[r2SCAN] orthorhombic FeO3Y (1 0 0) (space group Pnma, no. 62), 8.3 Å thick (remark: doubtful: it includes the strain energy of another functional's geometry): surface energy σ = 1.2 J m-2
[HSEsol] IrRhW2 (1 0 0) (space group I4/mmm, no. 139), 3.9 Å thick (remark: doubtful: it includes the strain energy of another functional's geometry): surface energy σ = 3.6 J m-2
[HSE06] Ge2MoPt2Si (0 1 0) (space group Pmc2_1, no. 26), 9.3 Å thick (remark: doubtful: it includes the strain energy of another functional's geometry): surface energy σ = 2.7 J m-2
[r2SCAN] TiNiAl2 (space group P4/mmm), (110) surface, 6.0 Å film (remark: doubtful: it includes the strain energy of another functional's geometry): surface energy σ = 1.9 J m-2
[r2SCAN] Si2Ta2W (1 0 1) (space group P4/mbm, no. 127), 12.4 Å thick: surface energy σ = 2.5 J m-2
[r2SCAN+D3(BJ)-ATM+SOC] As2Au4Ba (1 0 0) (space group C2/m, no. 12), 4.0 Å thick (remark: doubtful: it includes the strain energy of another functional's geometry): surface energy σ = 0.8 J m-2
[PET-MAD-S 1.6 (machine-learned potential)] CoGaZr (10-10) (space group P-62m, no. 189), 7.9 Å thick: surface energy σ = 2.1 J m-2
[LDA] Mn4Si2Y (1 0 0) (space group Cmmm, no. 65), 9.6 Å thick (remark: doubtful: it includes the strain energy of another functional's geometry): surface energy σ = 2.8 J m-2
[HSE06] Ni2PdPt (11-20) (space group R-3m, no. 166), 5.3 Å thick (remark: doubtful: it includes the strain energy of another functional's geometry): surface energy σ = 1.8 J m-2
[r2SCAN+SOC] SrCuGe (space group P63/mmc), (11-20) surface, 8.3 Å film (remark: doubtful: it includes the strain energy of another functional's geometry): surface energy σ = 1.0 J m-2
[r2SCAN] CdMg2Te5Zn2 (1 0 0) (space group I-4m2, no. 119), 8.9 Å thick: surface energy σ = 0.3 J m-2
[PET-OMAD-S (machine-learned potential)] BaBiIn3 (1 0 0) (space group I4mm, no. 107), 7.3 Å thick (remark: doubtful: the cells may differ in a second way, such as a distortion that only some of them made, so their differences needn't come from the stated change): surface energy σ = 0.4 J m-2
[HSE06] SrGaAlSe4 (space group P4/nbm), (101) surface, 7.2 Å film: surface energy σ = 0.6 J m-2
[HSE06] CdKSnTe4Tl (0 1 0) (space group I222, no. 23), 12.6 Å thick: surface energy σ = 0.1 J m-2
[r2SCAN] Ge2HfNi2 (1 0 0) (space group P4/nmm, no. 129), 7.5 Å thick: surface energy σ = 1.7 J m-2
[r2SCAN+SOC] Al2AuZr2 (1 0 0) (space group P4/mbm, no. 127), 13.1 Å thick (remark: doubtful: it includes the strain energy of another functional's geometry): surface energy σ = 1.9 J m-2